First-principles data

derived from displacements and Berry phases for the dielectric response (r2SCAN) run on CaMgMn2O4 in Cmmm finished: mean infrared-active phonon frequency = 222 cm-1
derived from displacements and Berry phases for the dielectric response (r2SCAN+U) run on LaGdCuTiO6 in Pc finished: mean infrared-active phonon frequency = 153 cm-1
derived from displacements and Berry phases for the dielectric response (r2SCAN+U) run on CaCoTi2O6 in R3 finished: mean infrared-active phonon frequency = 297 cm-1
derived from displacements and Berry phases for the dielectric response (r2SCAN+U) run on MnV2O6 (manganese metavanadate) in P42/mnm finished: mean infrared-active phonon frequency = 100 cm-1
derived from displacements and Berry phases for the dielectric response (r2SCAN+U) run on NiTa2O6 (nickel tantalate) in P321 finished: mean infrared-active phonon frequency = 50 cm-1
derived from displacements and Berry phases for the dielectric response (r2SCAN) run on Gd2Hf2O7 in Fd-3m finished: mean infrared-active phonon frequency = 118 cm-1
derived from displacements and Berry phases for the dielectric response (r2SCAN+U) run on MnV5O12 in P1 finished: mean infrared-active phonon frequency = 93 cm-1
derived from displacements and Berry phases for the dielectric response (r2SCAN+U) run on NaGdTiMoO6 in P21 finished: mean infrared-active phonon frequency = 177 cm-1
derived from displacements and Berry phases for the dielectric response (r2SCAN+U) run on BiCoO(PO4) in P21/c finished: mean infrared-active phonon frequency = 148 cm-1